| Crystal | Space group | Theory | Magnetic moment [Bohr magnetons per atom] |
|---|---|---|---|
| Zr6NbS8 | P-6m2 | r2SCAN | 0.00 |
| Hf₂O | No. 162 | r2SCAN | 0.00 |
| Hf₄AsN₄Br₂ | No. 166 | r2SCAN+rVV10 | 0.00 |
| CoCu₇Ga₈Al₈ | No. 216 | r2SCAN | 0.00 |